Simulation summary

Crystal & Space group & Case & Method & Result \\
\hline
Br$_6$GeSbTl & P312 & - & HSE & enthalpy of formation -0.74 eV/atom \\
AuRh$_2$Y$_2$(101) slab & P4/mbm & 10.1 Å thick layer & r²SCAN & average nearest-neighbour interatomic distance 2.694 Å; slab thickness between the outermost nuclei 9.209 Å; shortest interatomic distance 2.558 Å \\
CCaFe & P4/nmm & - & HSE12s & calculated E$_{gap}$ 0.00 eV \\
CrSe$_4$SnZn & Imma & germanium atom occupying a tin lattice site, 1/4 substitution & r²SCAN & substitutional energy 0.30 eV \\